DFT results

Mg2SSe (space group R-3m, rhombohedral), (11-20) in-plane biaxial strain of -2.4% by PBEsol → theoretical bandgap 1.79 eV
orthorhombic FeS2, [001] axis strained by +1.6%, remaining dimensions unchanged by LDA → theoretical bandgap 0.89 eV